Calculated properties

Task: estimate the RPBE on rescaled rev-vdW-DF2 geometries result for inward diffusion of F at the Mo/Si-terminated tetragonal MoSi2(110) surface (the most weakly bound atom of an adsorbed layer of 5.6 F atoms/nm² (3 per cell), with the others left on the surface, from its most stable site on the surface to that 2.15 to 4.3 Å deep) (remark: not checked against measurements; a lower route may have been missed; the saddle leads to a state with a displaced host atom).
Answer: overall barrier height excluding zero-point energy 5.31 eV

Task: estimate the BEEF-vdW on rescaled rev-vdW-DF2 geometries result for migration of the S atom deeper into NbSi₂ at its Si-terminated (10-12) surface (1.0 S atoms per nm², from the lowest-energy adsorption site to the lowest-energy subsurface site at depth ≤ 2.15 Å) (remark: not checked against measurements; a lower route may have been missed; the saddle leads to a state with a displaced host atom).
Answer: overall barrier height excluding zero-point energy 5.42 eV

Task: estimate the RPBE//r²SCAN+rVV10 result for the ligand transfer F* + Al(C2H5)3 → C2H5* + AlF(C2H5)2, which hands C2H5 to a top Ga atom (originally bonded to 5 F) on GaF3(01-12) at its fivefold site (2.01 nm² cell) (remark: r2SCAN+rVV10 missed its lab check on barriers; a lower path may exist; a more strongly bound state lies off this path).
Answer: largest cumulative energy rise from any state to a later one on the reaction and desorption pathway 0.99 eV

Q: What does RPBE on rescaled rev-vdW-DF2 geometries give for near-surface diffusion of atomic N into the Cu(100) slab (weakest-bound atom of a 5.1 atoms/nm² N adlayer (3 per supercell), from its preferred adsorption site to its preferred subsurface site in the top 2.15 Å, others still adsorbed) (remark: not checked against measurements; metastable, as a structure with two adatoms bonded lies lower)?
A: The overall barrier height excluding zero-point energy is 1.48 eV.

Task: estimate the r²SCAN+rVV10 result for the etch step *Ru + *OH + HF(g) → *Ru-F + H2O(g) (HF turning OH into H2O; once the site has reacted with 1 HF) on bare RuO2(110) (1.18 nm² cell) (remark: not checked against measurements; a better way to the gas may need less; no saddle was found; r2SCAN+rVV10's magnetism here may be an artefact; the barrier from the intact adsorbed state is unknown).
Answer: largest cumulative energy rise from any state to a later one on the reaction and desorption pathway 2.41 eV

Q: What does rev-vdW-DF2//r²SCAN+rVV10 give for the reaction O-H* + Zr(NMe2)4 → O-Zr(NMe2)3* + HNMe2 (first ligand exchange) on hydroxylated (-111) surface of monoclinic ZrO₂, bearing 4.5 bridging OH groups per square nanometre (slab model with a 1.33 nm² lateral cell) (remark: r2SCAN+rVV10 missed its lab check on barriers; a higher saddle may lie on the way; a lower path may exist; the path ends above the lowest product, and the step's own rise may be far lower)?
A: The max(E_j − E_i) over all states i and later states j of the reaction path, including the desorbed state is 0.59 eV.

Q: What does RPBE on rescaled rev-vdW-DF2 geometries give for migration of the P atom deeper into Al₃Ti at its Al-terminated (110) surface (1.4 P atoms per nm², from the lowest-energy adsorption site to the lowest-energy subsurface site at depth ≤ 2.15 Å) (remark: not checked against measurements; the saddle leads to a state with a displaced host atom)?
A: The overall barrier height excluding zero-point energy is 2.05 eV.

Q: What does r²SCAN+rVV10 give for the etch step *Ti + *I → TiI(g) (the Ti is an adatom, and takes I from the terrace) on Ti(0001) with a terrace I coverage of 0.8 nm⁻² (periodic surface cell, 1.19 nm² in area) (remark: not checked against measurements; r2SCAN+rVV10's magnetism here may be an artefact; the open-shell product is less sure)?
A: The largest cumulative energy rise from any state to a later one on the reaction and desorption pathway is 4.78 eV.

Task: estimate the HSE06-D3(BJ)//r²SCAN+rVV10 result for the etch step (*O)2SiF2 + HF(g) + H2O(g) → (*O)SiF3 + *OH + H2O(g) (HF breaking the Si-O back bond, with H2O as the proton's relay; once the site has reacted with 1 HF) on amorphous SiO₂ with a free OH density of 1.4 nm⁻² (attack on the 1.60 Å bond of the Si with pre-reaction bonds to F (1.58, 1.58 Å) and O (1.59, 1.60 Å), in a cell of 1.45 nm²) (remark: r2SCAN+rVV10 missed its lab check on barriers; a better way to the gas may need less; a higher saddle may lie on the way; one patch of a glass that a learned potential made; one site of one small amorphous model; the saddle covers only a later part of the step; the saddle may be that of another motion; the surface is metastable, as it has a lower form).
Answer: max(E_later − E_earlier) over all pairs of states on the reaction pathway, desorption included 1.11 eV

Task: estimate the ωB97M-V//r²SCAN+rVV10 result for the ligand transfer F* + SiCl(CH3)3 → Cl* + SiF(CH3)3, which hands Cl to a top Al atom (originally bonded to 2 O and 2 F) on fluorinated α-Al₂O₃ (0001) surface with an F coverage of 10.2 nm⁻² (periodic surface cell, 1.37 nm² in area) (remark: r2SCAN+rVV10 missed its lab check on barriers; a more strongly bound state lies off this path; the starting site has a lower form).
Answer: largest cumulative energy rise from any state to a later one on the reaction and desorption pathway 0.94 eV

Task: estimate the r²SCAN+rVV10 on rescaled rev-vdW-DF2 geometries result for diffusion of subsurface B toward the Ru(10-10) surface (1.4 B/nm², most stable site at 2.15–4.3 Å depth → most stable site at depth ≤ 2.15 Å) (remark: not checked against measurements).
Answer: overall barrier height excluding zero-point energy 1.98 eV

Q: What does HSE06-D3(BJ)//r²SCAN+rVV10 with a CCSD(T) cluster correction give for the etch step (*Si)SiHF2 + H(g) → *Si• + SiH2F2(g) (H• breaking the last Si-Si back bond) on H-terminated Si(111) with one H per top-layer Si atom (periodic surface cell, 1.15 nm² in area) (remark: this method missed its lab check on barriers; no saddle was found; semilocal DFT tends to lower or remove radicals' barriers)?
A: The largest cumulative energy rise from any state to a later one on the reaction and desorption pathway is 0.22 eV.

Q: What does rev-vdW-DF2 give for diffusion of subsurface O toward the Ir(100) surface (1.7 O/nm², subsurface (≤ 2.15 Å deep) → surface, most stable site of each) (remark: this method missed its lab check; the real surface reconstructs, unlike this one)?
A: The overall barrier height excluding zero-point energy is 0.16 eV, the shift in activation energy due to zero-point vibrations is -0.03 eV and the rate prefactor ν at 300 °C is 8.4e+12 s⁻¹.

Task: estimate the r²SCAN+rVV10 on rescaled rev-vdW-DF2 geometries result for diffusion of subsurface H toward the Mo(111) surface (H coverage 15.5 nm⁻² (8 per cell), least strongly bound atom, lowest-energy site at depth 2.15–4.3 Å → lowest-energy subsurface site at depth ≤ 2.15 Å, others stay on the surface) (remark: not checked against measurements; the saddle leads to a state with another adatom moved).
Answer: overall barrier height excluding zero-point energy 0.27 eV

Q: What does HSE06-D3(BJ)//r²SCAN+rVV10 give for the reaction OH* + AcOH → OAc* + H2O (surface group's replacement) on hydroxylated hexagonal La₂O₃(0001) (10.0 OH nm⁻²) (slab model with a 1.20 nm² lateral cell) (remark: not checked against measurements; no saddle was found; the product isn't quite the equation's)?
A: The max(E_j − E_i) over all states i and later states j of the reaction path, including the desorbed state is 0.42 eV.

Q: What does HSE06-D3(BJ)//r²SCAN+rVV10 give for the ligand transfer F* + SiH4 → H* + SiH3F, which hands H to a top Hf atom (originally bonded to 5 F and 3 O) on fluorinated (-111) facet of m-HfO₂ carrying 18.3 F per square nanometre (periodic surface cell, 1.31 nm² in area) (remark: r2SCAN+rVV10 missed its lab check on barriers; the product has a lower form; the starting site has a lower form; the surface is metastable, as it has a lower form)?
A: The largest cumulative energy rise from any state to a later one on the reaction and desorption pathway is 1.35 eV.

Q: What does RPBE//r²SCAN+rVV10 give for the etch step *SbH2 + *SbH → *Sb + SbH3(g) (SbH3 forming from SbH2 and a neighbouring SbH; once the site has reacted with 3 HCl) on clean GaSb(110) surface (simulation box with 1.58 nm² in-plane area) (remark: not checked against measurements; a better way to the gas may need less; a higher saddle may lie on the way; includes a rearrangement after desorption; other bonds change too; the initial surface may have a lower form; the path doesn't form the gaseous product)?
A: The max(E_later − E_earlier) over all pairs of states on the reaction pathway, desorption included is 1.29 eV.

Task: estimate the BEEF-vdW on rescaled rev-vdW-DF2 geometries result for inward diffusion of S at the Si-terminated IrSi(011) surface (axes b < a < c, 1.3 S atoms/nm², from its most stable site on the surface to that up to 2.15 Å deep) (remark: not checked against measurements; a whole plane shifted sideways, so it may depend on the slab's size; a lower route may have been missed; the saddle leads to a state with a displaced host atom).
Answer: overall barrier height excluding zero-point energy 4.33 eV

Task: estimate the r²SCAN+rVV10 on rescaled rev-vdW-DF2 geometries result for inward diffusion of Cl at the Si-terminated C49-TiSi2(021) surface (axes a < c < b, 1.2 Cl atoms/nm², from its most stable site on the surface to that up to 2.37 Å deep) (remark: not checked against measurements; the real surface would probably be partly covered by its own adatoms; the saddle leads to a state with a displaced host atom).
Answer: overall barrier height excluding zero-point energy 7.03 eV

Q: What does RPBE//r²SCAN+rVV10 give for the ligand transfer F* + HCOOH → HCOO* + HF, which hands HCOO to a top Sc atom (originally bonded to 5 F) on ScF3(100) at its fivefold site (1.62 nm² cell) (remark: r2SCAN+rVV10 missed its lab check on barriers; a lower path may exist; the product has a lower form)?
A: The largest cumulative energy rise from any state to a later one on the reaction and desorption pathway is 1.93 eV.

Q: What does r²SCAN+rVV10 give for the ligand transfer F* + AlCl(CH3)2 → Cl* + AlF(CH3)2, which hands Cl to a top In atom (originally bonded to 6 F; already with 1 Cl in place of as many F) on InF3(01-12) (1.17 nm² cell) (remark: this method missed its lab check on barriers; a barrierless path may exist; a higher saddle may lie on the way; a lower path may exist; a more strongly bound state lies off this path; other bonds change too; the barrier may be largely the molecule's release from another site)?
A: The largest cumulative energy rise from any state to a later one on the reaction and desorption pathway is 2.31 eV.

Q: What does HSE06-D3(BJ)//r²SCAN+rVV10 give for the ligand transfer Cl* + Sn(acac)2 → acac* + SnCl(acac), which hands acac to a top Cu atom (originally bonded to 3 Cl) on CuCl(110) (1.60 nm² cell) (remark: r2SCAN+rVV10 missed its lab check on barriers; a higher saddle may lie on the way; a lower path may exist; the product has a lower form; the saddle may be that of another motion; the whole slab distorted, so it may not be the real surface)?
A: The largest cumulative energy rise from any state to a later one on the reaction and desorption pathway is 2.58 eV.

Q: What does r²SCAN+rVV10 give for the ligand transfer F* + CCl4 → Cl* + CFCl3, which hands Cl to a top Hf atom (originally bonded to 6 F) on HfF₄ (100) (periodic surface cell, 1.52 nm² in area) (remark: this method missed its lab check on barriers; a more strongly bound state lies off this path)?
A: The largest cumulative energy rise from any state to a later one on the reaction and desorption pathway is 0.46 eV.

Task: estimate the BEEF-vdW on rescaled rev-vdW-DF2 geometries result for diffusion of S toward the bulk at the Si/Ti-terminated Ti₅Si₃(0001) surface (2.1 S atoms per nm², from the lowest-energy adsorption site to the lowest-energy subsurface site at depth ≤ 2.15 Å) (remark: not checked against measurements).
Answer: overall barrier height excluding zero-point energy 3.07 eV

Task: estimate the RPBE on rescaled rev-vdW-DF2 geometries result for outward N diffusion at ScSi(010) (Sc-terminated) (axes c < a < b, the most weakly bound atom of an adsorbed layer of 10.3 N atoms/nm² (6 per cell), with the others left on the surface, from its most stable site up to 2.15 Å deep to that on the surface) (remark: not checked against measurements).
Answer: overall barrier height excluding zero-point energy 1.29 eV

Task: estimate the RPBE on rescaled rev-vdW-DF2 geometries result for inward diffusion of O at the TiN(100) surface (the most weakly bound atom of an adsorbed layer of 5.6 O atoms/nm² (4 per cell), with the others left on the surface, from its most stable site on the surface to that up to 2.15 Å deep) (remark: not checked against measurements; metastable, as a structure with a displaced host atom lies lower; a lower route may have been missed).
Answer: overall barrier height excluding zero-point energy 2.71 eV

Q: What does HSE06-D3(BJ)//r²SCAN+rVV10 with a CCSD(T) cluster correction give for the etch step (*Ge)3GeH + Br(g) → (*Ge)3Ge• + HBr(g) (Br• taking H) on Ge(111) surface with each topmost Ge atom bonded to one H atom (simulation box with 1.25 nm² in-plane area) (remark: this method missed its lab check on barriers; no saddle was found; semilocal DFT tends to lower or remove radicals' barriers)?
A: The max(E_later − E_earlier) over all pairs of states on the reaction pathway, desorption included is 0.15 eV.

Task: estimate the RPBE//r²SCAN+rVV10 result for the reaction O-H* + O-Mg(OH)* → (O)2Mg* + H2O (condensation; following O-H* + MgCp2 → O-Mg(C5H5)* + CpH and then O-Mg(C5H5)* + H2O → O-Mg(OH)* + CpH; the grafted Mg is bonded to one O and two OH of the surface) on hydroxylated MgO(111), with 13.1 bridging OH per nm² (0.91 nm² cell) (remark: not checked against measurements; other bonds change too; the saddle may be that of another motion).
Answer: overall barrier E_b (biggest climb from any state to a downstream state, up to and including desorption) 1.97 eV

Q: What does rev-vdW-DF2//r²SCAN+rVV10 give for the reaction O-H* + GaBr3 → O-GaBr2* + HBr (first ligand exchange) on β-Ga₂O₃(010), hydroxylated, terminal OH 5.8 nm⁻², bridging OH 5.8 nm⁻² (slab model with a 1.37 nm² lateral cell) (remark: r2SCAN+rVV10 missed its lab check on barriers; a lower path may exist; the path ends above the lowest product, and the step's own rise may be far lower; the saddle may be that of another motion)?
A: The max(E_j − E_i) over all states i and later states j of the reaction path, including the desorbed state is 1.16 eV.

Task: estimate the r²SCAN+rVV10 result for the reaction N-H* + ZrCl4 → N-ZrCl3* + HCl (first ligand exchange) on β-Si₃N₄(0001) with mixed NH₂ (6.0 per nm²) and NH (6.0 per nm²) termination (slab model with a 1.50 nm² lateral cell) (remark: this method missed its lab check on barriers; a higher saddle may lie on the way; other bonds change too; the path ends above the lowest product, and the step's own rise may be far lower).
Answer: max(E_j − E_i) over all states i and later states j of the reaction path, including the desorbed state 1.32 eV

Q: What does r²SCAN+rVV10 on rescaled rev-vdW-DF2 geometries give for diffusion of N toward the bulk at the Co/Si-terminated CoSi(100) surface (1.3 N atoms per nm², from the lowest-energy adsorption site to the lowest-energy subsurface site at depth ≤ 2.15 Å) (remark: not checked against measurements; the slab may have a lower magnetic state)?
A: The overall barrier height excluding zero-point energy is 2.49 eV.

Q: What does ωB97M-V//r²SCAN+rVV10 give for the ligand transfer F* + Hhfac → hfac* + HF, which hands hfac to a top Zr atom (originally bonded to 6 F) on ZrF₄ in the amorphous phase (periodic surface cell, 1.39 nm² in area) (remark: r2SCAN+rVV10 missed its lab check on barriers; one site of one small amorphous model; other bonds change too; the saddle may be that of another motion)?
A: The largest cumulative energy rise from any state to a later one on the reaction and desorption pathway is 1.24 eV.